RPBE predicts that F diffusion along the Σ3 (112)[1-10] symmetric tilt grain boundary in fcc Ir (remark: the same calculation in r2SCAN missed its lab check) has a segregation energy referenced to the solute's lowest-energy site in bulk Ir (negative values favor segregation) of -1.31 eV.